Calculated properties

Within ωB97M-V//ωB97X-D3(BJ), gaseous CuI2 (name: copper diiodide) is found to have an I(5p) character of the attached electron's orbital at the anion's equilibrium geometry of 62 %, a Cu(3d) character of the attached electron's orbital at the anion's equilibrium geometry of 38 % and a r.m.s. radius of the attached electron's orbital in the geometry-optimised anion of 2.3 angstrom.
Within ωB97M-V//ωB97X-D3(BJ), gaseous CFBr2I (name: dibromofluoroiodomethane) is found to have an I(5p) character of the attached electron's orbital at the anion's equilibrium geometry of 42 %, a C(2p) character of the attached electron's orbital at the anion's equilibrium geometry of 17 %, a C(2s) character of the attached electron's orbital at the anion's equilibrium geometry of 17 %, a Br(4p) character of the attached electron's orbital at the anion's equilibrium geometry of 16 % and a r.m.s. radius of the attached electron's orbital in the geometry-optimised anion of 2.3 angstrom.
gaseous SiI(NMe2)2 (name: bis(dimethylamido)iodosilicon) was studied in ωB97M-V//ωB97X-D3(BJ), where its I(5p) character of the attached electron's orbital at the anion's equilibrium geometry equals 32 %, its Si(3p) character of the attached electron's orbital at the anion's equilibrium geometry equals 28 %, its Si(3s) character of the attached electron's orbital at the anion's equilibrium geometry equals 19 %, its N(2p) character of the attached electron's orbital at the anion's equilibrium geometry equals 13 % and its r.m.s. radius of the attached electron's orbital in the geometry-optimised anion equals 2.3 angstrom.
Within ωB97M-V//ωB97X-D3(BJ), gaseous SnHI2 (name: hydridodiiodotin) is found to have an I(5p) character of the attached electron's orbital at the anion's equilibrium geometry of 34 %, a Sn(5p) character of the attached electron's orbital at the anion's equilibrium geometry of 34 %, a Sn(5s) character of the attached electron's orbital at the anion's equilibrium geometry of 21 %, a H(1s) character of the attached electron's orbital at the anion's equilibrium geometry of 10 % and a r.m.s. radius of the attached electron's orbital in the geometry-optimised anion of 2.4 angstrom.
gaseous SiBrI3 (name: bromotriiodosilane) was studied in ωB97M-V//ωB97X-D3(BJ), where its I(5p) character of the attached electron's orbital at the anion's equilibrium geometry equals 52 %, its Si(3s) character of the attached electron's orbital at the anion's equilibrium geometry equals 28 %, its Si(3p) character of the attached electron's orbital at the anion's equilibrium geometry equals 11 %, its Br(4p) character of the attached electron's orbital at the anion's equilibrium geometry equals 4 % and its r.m.s. radius of the attached electron's orbital in the geometry-optimised anion equals 2.7 angstrom.
gaseous SnFI2 (name: fluorodiiodotin) was studied in ωB97M-V//ωB97X-D3(BJ), where its I(5p) character of the attached electron's orbital at the anion's equilibrium geometry equals 49 %, its Sn(5s) character of the attached electron's orbital at the anion's equilibrium geometry equals 24 %, its Sn(5p) character of the attached electron's orbital at the anion's equilibrium geometry equals 21 %, its F(2p) character of the attached electron's orbital at the anion's equilibrium geometry equals 5 % and its r.m.s. radius of the attached electron's orbital in the geometry-optimised anion equals 2.5 angstrom.
Within ωB97M-V//ωB97X-D3(BJ), gaseous C2F3I (name: trifluoroiodoethylene) is found to have an I(5p) character of the attached electron's orbital at the anion's equilibrium geometry of 51 %, a C(2p) character of the attached electron's orbital at the anion's equilibrium geometry of 22 %, a C(2s) character of the attached electron's orbital at the anion's equilibrium geometry of 15 %, a F(2p) character of the attached electron's orbital at the anion's equilibrium geometry of 6 %, a contribution from outside the free atoms' occupied shells to the extra electron's orbital in the optimised anion of 5 % and a r.m.s. radius of the attached electron's orbital in the geometry-optimised anion of 2.0 angstrom.
Within ωB97M-V//ωB97X-D3(BJ), gaseous n-C3F7I (name: heptafluoro-1-iodopropane) is found to have an I(5p) character of the attached electron's orbital at the anion's equilibrium geometry of 61 %, a C(2p) character of the attached electron's orbital at the anion's equilibrium geometry of 20 %, a C(2s) character of the attached electron's orbital at the anion's equilibrium geometry of 9 %, a F(2p) character of the attached electron's orbital at the anion's equilibrium geometry of 6 % and a r.m.s. radius of the attached electron's orbital in the geometry-optimised anion of 2.0 angstrom.
Within ωB97M-V//ωB97X-D3(BJ), gaseous PtI3 (name: platinum triiodide) is found to have an I(5p) character of the attached electron's orbital at the anion's equilibrium geometry of 53 %, a Pt(5d) character of the attached electron's orbital at the anion's equilibrium geometry of 47 % and a r.m.s. radius of the attached electron's orbital in the geometry-optimised anion of 2.3 angstrom.
gaseous SeI3 (name: selenium triiodide) was studied in ωB97M-V//ωB97X-D3(BJ), where its I(5p) character of the attached electron's orbital at the anion's equilibrium geometry equals 72 %, its Se(4p) character of the attached electron's orbital at the anion's equilibrium geometry equals 24 % and its r.m.s. radius of the attached electron's orbital in the geometry-optimised anion equals 2.8 angstrom.
gaseous TeI4 (name: tellurium tetraiodide) was studied in ωB97M-V//ωB97X-D3(BJ), where its I(5p) character of the attached electron's orbital at the anion's equilibrium geometry equals 60 %, its Te(5p) character of the attached electron's orbital at the anion's equilibrium geometry equals 32 %, its Te(5s) character of the attached electron's orbital at the anion's equilibrium geometry equals 7 % and its r.m.s. radius of the attached electron's orbital in the geometry-optimised anion equals 2.7 angstrom.
Within ωB97M-V//ωB97X-D3(BJ), gaseous InI2 (name: indium diiodide) is found to have an I(5p) character of the attached electron's orbital at the anion's equilibrium geometry of 49 %, an In(5s) character of the attached electron's orbital at the anion's equilibrium geometry of 34 %, an In(5p) character of the attached electron's orbital at the anion's equilibrium geometry of 14 % and a r.m.s. radius of the attached electron's orbital in the geometry-optimised anion of 2.6 angstrom.